First-principles data

a-InGaZnO₄ (low density, 5.24 g/cc), O atom (of a hydroxyl; neighbours Ga at 2.09 Å (which has 5 O), Ga at 2.10 Å (5 O), Zn at 2.15 Å (4 O); H at 0.968 Å; 0.97 Å from the defect) at interstitial H (charge +1; as a hydroxyl; nearest metals Ga at 2.4 Å, Ga at 2.5 Å, Ga at 2.5 Å, Ga at 2.6 Å and Zn at 2.8 Å) | LAK with a full core hole on r2SCAN geometries (remark: such values missed their lab check; a learned potential made the glass) | shift of the onset of the O K-edge absorption (relative to the same atom without the defect) 1.87 eV | shift of the centroid of the O K-edge absorption (relative to the same atom without the defect) 0.66 eV
clean Cu(111), reaction HfCp(NMe2)3 → C11H22HfN3* + H* (by C-H scission; HfCp(NMe2)3 = (cyclopentadienyl)tris(dimethylamido)hafnium) at a full inhibitor layer of butanethiol (bound by BuSH → C4H9S* + ½ H2; 6.1 per nm²), less one molecule per cell,, 10 Pa gas pressure, 1.48 nm² cell | transition-state theory on optB88-vdW//r2SCAN+rVV10 (remark: not checked against measurements; a surface atom is drawn up, over an unknown barrier; an unconfirmed saddle; with estimated vibrations) | Arrhenius activation energy of the reaction from the adsorbed state (250 °C) 2.31 eV | log10 of the rate constant of the reaction from the adsorbed state in s⁻¹ (250 °C) -9.5 | log10 of the reaction probability per collision (250 °C) -20.2
β-Si₃N₄(0001) with NH₂ and NH coverages of 6.0 and 6.0 nm⁻², gain peak (mostly the N-H stretch of weakly hydrogen-bonded NH bonded to two Si) in the infrared difference spectrum (after less before, reacting groups only, field normal to the surface, 20 cm-1 line width) of the step N-H* + SiH2I2 → N-SiH2I* + HI, 1.5 nm² surface cell | r2SCAN+rVV10 (remark: not checked against measurements; the product may have lower forms) | infrared intensity gained (per cell, as that of one line of the same height) 14 km/mol
gas-phase reaction MoO2Br2 + Si(OCH3)(OSiH3)3 → MoO(OSi(OSiH3)3)(CH3O)Br2, second reactant: a molecular model of a methoxy group; surface modeled: silica | PBE0-D3(BJ)//ωB97X-D3(BJ) (remark: not checked against measurements; part of the path wasn't followed, so the barrier may be higher) | transition-state enthalpy at 298 K (relative to the separated reactants, singlet path) 31.3 kJ/mol
sp²-bonded amorphous BN, one H2 molecule, energetically preferred site in one glass model, centered 2.99 Å from the nearest atom of the unperturbed network, closest approach H–N at 2.99 Å, guest at rest | r2SCAN+rVV10 (remark: the glass is a bond-switching model; for the intact gas, which may also react with the glass) | Bader charge of the molecule -0.01 e | bond length in the molecule 0.748 Å | largest displacement of an atom of the glass 0.01 Å | strain energy of the glass 0.00 eV
native oxide of tungsten, modeled as amorphous WO₃ with 4.1 OH per nm², reaction O-H* + Ru(C6H6)(chd) → O-Ru(chd)(C6H6·H)* (Ru(C6H6)(chd) = (benzene)(1,3-cyclohexadiene)ruthenium), surface cell area 1.46 nm² | optB88-vdW//r2SCAN+rVV10 (remark: not checked against measurements; one patch of a glass that a learned potential made) | reaction energy (from the separated reactants to the adsorbed products) -1.09 eV
LaPtSi₂ [Cmcm], r²SCAN geometry, c < a < b setting | PBEsol + Boltzmann transport with a constant mean free path (remark: the same calculation in r2SCAN missed its lab check; so anisotropic that a polycrystal's value can lie far from the mean) | ordinary weak-field Hall coefficient at 295 K (negative if electron-like) (field along a) 4.43 ×10⁻¹⁰ m³/C | ordinary weak-field Hall coefficient at 295 K (negative if electron-like) (field along b) 2.42 ×10⁻¹⁰ m³/C | ordinary weak-field Hall coefficient at 295 K (negative if electron-like) (field along c) 4.70 ×10⁻¹⁰ m³/C | ordinary weak-field Hall coefficient at 295 K (negative if electron-like) (averaged over directions) 3.85 ×10⁻¹⁰ m³/C
gas-phase reaction Hf(CH3O)3Cp + SiH(NH2)3 → HfH(CH3O)3 + Si(NH2)3(cyclo[CHCHCHCHCH]), second reactant: a molecular model of a hydride on nitride; surface modeled: silicon nitride | ωB97X-D3(BJ) (remark: another of the model's groups binds in the highest saddle, which may lie too low) | activation entropy at 298 K and 1 bar (from separated reactants, singlet path) -209.9 J/(mol K) | zero-point contribution to the activation enthalpy (from separated reactants, singlet path) 7.9 kJ/mol
Co(tmeda)Cl2 adsorbed on Al/Co-terminated CoAl(110), tmeda: tetramethylethylenediamine | detailed balance with unit sticking on optB88-vdW//rev-vdW-DF2 (remark: the same calculation in rev-vdW-DF2 missed its lab check on binding energies; some starts fell apart, so it may be short-lived) | log10 of the desorption rate constant in s⁻¹ (200 °C) -2.1 | log10 of the desorption rate constant in s⁻¹ (300 °C) 1.5 | log10 of the desorption rate constant in s⁻¹ (400 °C) 4.0
aq. reaction producing NH₃ + GeF(OH)₃ from HF + Ge(OH)₃(NH₂), undissociated solutes at 1 mol L⁻¹ in pure water, no explicit solvent molecules | ωB97M-V/SMD//B3LYP-D4 (remark: checked against only a few measurements; the continuum hydrates HF too weakly) | Gibbs energy of reaction at 25 °C -44.2 kJ/mol | electronic energy of reaction -41.5 kJ/mol
wurtzite GaN [P6₃mc], Ga-site B paired with N-site F, charge 0, C3v symmetry, local vibrational mode: the 2nd highest of 5, 2-fold degenerate | r2SCAN (remark: may lie within the host's longitudinal optical band) | harmonic wavenumber 779 cm-1 | harmonic wavenumber (from the fewer displacements used to compare functionals) 784 cm-1 | harmonic wavenumber (¹⁰B in place of ¹¹B at the defect's B) 800 cm-1
Mn at the coherent Cu(111)–2 ML h-BN interface, Γ = 1/0.66 atoms/nm², 1:1 interface supercell, twisted by 0°, BN lattice strained 0.7% and 0.7% | RPBE+D4 (remark: not checked against measurements; an idealized interface, with no sites tried inside the BN) | segregation energy from a substitutional site in bulk Cu (negative if bound) (most stable site) -0.11 eV
amorphous GeO2, reaction Ge-O + HF → Ge-F + H-O of one molecule with one Ge-O bond, at one 1.75 Å bond picked as typical, with the attacked Ge bonded to 4 O, and the leaving O to 2 Ge at an angle of 132° to the bond | r2SCAN+rVV10 (remark: a learned potential made the glass) | zero-point correction to the energy of the molecule beside the bond before it reacts (relative to the free gas and the empty glass) 0.07 eV
defect complex of an oxygen vacancy and an added hydrogen atom near the a-SiO₂/a-InGaZnO₄ heterointerface (model 2), d_int = 2.1 Å (in a-InGaZnO₄, from interface #2) | r2SCAN (remark: one site in one model; shallow levels aren't counted; the passivant doesn't stay bonded at the defect; its depth differs with its charge) | stable charge across the gap of amorphous InGaZnO4 3 e
[In(C₆H₄NO₂)(H₂O)₄]2+ in water, octahedral, singlet, ligand bound by 1 carboxyl O and 1 ring N; ligand, in any protonation state: picolinate | ωB97M-V/SMD//B3LYP-D4 with no outer waters | HOMO energy -10.305 eV | LUMO energy (may be a diffuse state) -0.141 eV | continuum solvation energy -1009.1 kJ/mol | dipole moment (about the center of mass) 24.43 D
amorphous AlOF, reaction AlCl2* + F* + SiCl4(g) → AlCl3* + SiFCl3(g) at a top Al atom (originally bonded to 4 F and 2 O), in a rebuilt form of the surface, 1.39 nm² cell | r2SCAN+rVV10 (remark: not checked against measurements; a state may be metastable; one site of one small amorphous model) | reaction energy of the ligand's uptake 0.27 eV
reaction Ti(N(CH3)2)(Cp)* → Ti(N(CH3)2)* + (Cp)* on Al-terminated Al3Ti(110) | harmonic transition-state theory on RPBE//rev-vdW-DF2 (remark: the program warned about an electronic state) | log10 of the forward rate constant in s⁻¹ (200 °C) -8.3 | log10 of the forward rate constant in s⁻¹ (300 °C) -4.4 | log10 of the forward rate constant in s⁻¹ (400 °C) -1.7 | log10 of the backward rate constant in s⁻¹ (300 °C, per site at unit coverages) 6.0
Heusler Cu₂HfAl [Fm3̄m] | RPBE (remark: not checked against measurements) | product ρλ of resistivity and mean free path (constant mean free path) 12.1 ×10⁻¹⁶ Ω m²
gas-phase dissociation SiH2(vinyl)⁺ → SiH(vinyl)⁺ + H | ωB97M-V//ωB97X-D3(BJ) (remark: not checked against measurements) | dissociation energy at 0 K 3.91 eV
the intermediate in the aqueous cleavage of the Si-N bond of Si(NHSiH3)3-NH2 (a cluster model of silicon nitride) by F⁻ with NH4⁺, 3 further explicit waters, etchant at 1 mol/L, its parts already together, associative path; at this point: adduct | B3LYP-D4/C-PCM | Si-N distance (bond to the leaving group) 1.975 Å | Si-F distance (new bond) 1.755 Å | angle between the new bond and the bond to the leaving group 180 degrees
gas-phase reaction Zr(NMe2)4 + H2S → Zr(NMe2)3(SH) + HNMe2 | PBE0-D3(BJ) (remark: not checked against measurements; the reactants first form a complex; the barrier from the reactants' complex may be much higher) | activation enthalpy at 298 K (one step, from separated reactants) -14.8 kJ/mol | activation entropy at 298 K and 1 bar (one step, from separated reactants) -157 J/(mol K)
3C-SiC, F interstitial, charge state -1 | HSE06 | distance from F to Si (the 4 nearest Si) 1.89 Å | stretching force constant between F and Si (the 4 nearest Si) 0.9 eV/Å² | distance from F to C (the 6 nearest C) 2.27 Å | stretching force constant between F and C (the 6 nearest C) 8.2 eV/Å²
InGaZnO4 (R3m) with W on 11.1% of the In sites (1.4×10²¹ cm⁻³), crystal with Ga and Zn in separate layers, periodic array of neutral dopants, at the undoped r2SCAN lattice, site symmetry m, no spin-orbit coupling | HSE06 on r2SCAN geometries (remark: not checked against measurements; dopant states pin the Fermi level, so the carrier count is an estimate) | magnetic moment per dopant 3 μB | magnetic moment on W 2.24 μB | magnetic moment on W's neighbors -0.02 μB
Ca3Pd [Pnma], r2SCAN structure, axes c < a < b | r2SCAN + Boltzmann transport with a constant mean free path (remark: this method missed its lab check; the mean Hall coefficient's sign depends on the scattering that is assumed; the bands' parts of the mean Hall coefficient nearly cancel, so unequal scattering could change even its sign) | ordinary weak-field Hall coefficient at 295 K (negative if electron-like) (field along a) 1.66 ×10⁻¹⁰ m³/C | ordinary weak-field Hall coefficient at 295 K (negative if electron-like) (field along b) 1.16 ×10⁻¹⁰ m³/C | ordinary weak-field Hall coefficient at 295 K (negative if electron-like) (field along c) 6.21 ×10⁻¹⁰ m³/C | ordinary weak-field Hall coefficient at 295 K (negative if electron-like) (averaged over directions) 3.01 ×10⁻¹⁰ m³/C